compound  space group  system  functional  electron mobility (μe) of the cell's absorber [cm² V⁻¹ s⁻¹]  hole mobility μp in the solar cell [cm² V⁻¹ s⁻¹]
PtRb2Te2  Immm, #71  light: sun, lifetime: 1, gap: HSE06, bands: semilocal  AMSET (on r2SCAN's bands)  23.8  4.1